First-principles data

Crystal	Symmetry	Theory	C44 [GPa]	VRH Poisson's ratio
Sr2Pt4Zn3Al	No. 115	PET-OMat-S (machine-learned potential)	30.74	0.367